Computed values

Formula & Space group & Functional & Result \\
\hline
CaO$_{12}$V$_4$Zn$_3$ & No. 2 & r2SCAN+U & pressure derivative of the band gap -7.7 meV/GPa; calculated derivative of the band gap with respect to ln V 1.67 eV; calculated logarithmic volume derivative of the minimum direct bandgap 1.41 eV; relative change in magnetic moment per unit volumetric strain, (dM/M)/(dV/V) 0.51; bulk modulus of elasticity 218 GPa \\
Co$_2$O$_8$PaU & No. 119 & r2SCAN+U & atomic volume 13.1 Å3/atom \\
Au$_6$InLa$_2$ & No. 164 & DFT (r2SCAN) & ρλ product along the least favorable axis 18.6 ×10⁻¹⁶ Ω m² \\
Sc5ZrNi6 & Cmmm & DFT (r2SCAN) & mean imaginary dielectric constant ε₂ due to interband transitions at wavelengths of 800 to 2500 nm 13 \\
Sr2Pt3AuZn4 & P-4m2 & DFT (r2SCAN) & free-carrier plasma frequency 4.45 eV; v$_F$,rms 6.69 ×10⁵ m/s; product of electrical resistivity ρ and carrier mean free path λ 17.5 ×10⁻¹⁶ Ω m²; ω$_p$,min 3.12 eV; maximum Drude plasma frequency 4.98 eV; product of bulk resistivity and mean free path (ρ$_{0λ}$) along the optimal axis 14.2 ×10⁻¹⁶ Ω m² \\
LaN$_4$ZnZr$_2$ & No. 63 & DFT (r2SCAN) & unscreened Drude plasma energy 2.75 eV; minimum unscreened plasma energy over polarizations 1.31 eV; lowest-energy plasmon 1.60 eV; onset of interband transitions 0.53 eV; width of the transparency window above the plasmon 1.42 eV; solar absorptance α$_s$ (opaque) 67 % \\
SmTe$_6$Tl$_9$ & No. 87 & r2SCAN+rVV10 & CBM effective mass 0.22 m_e \\
Fe$_3$Ni$_3$Rh$_2$ & No. 47 & DFT (r2SCAN) & μ_Rh 0.78 Bohr magnetons \\
MnO$_5$S & No. 15 & r2SCAN+U & absolute value of eQV_zz/h at the sulfur nucleus 1.78 MHz; S NQR frequency ν$_{NQR}$ (highest line) 0.896 MHz \\
CaO$_6$PuSc & No. 163 & r2SCAN+U & number of 2p electrons per oxygen atom in filled states 4.7; VBM-referenced center of mass of the occupied O 2p partial DOS -2.06 eV \\
BFSe & No. 6 & r2SCAN+rVV10 & average net Bader charge per B atom 1.41 e; average net Bader charge per Se atom -0.54 e; average net Bader charge per F atom -0.87 e \\
BaCrF$_6$Rb & No. 74 & r2SCAN+U & average Bader volume of Rb 28.6 Å³; average Bader volume of Ba 24.4 Å³; average Bader volume of Cr 7.5 Å³; average Bader volume of F 16.3 Å³ \\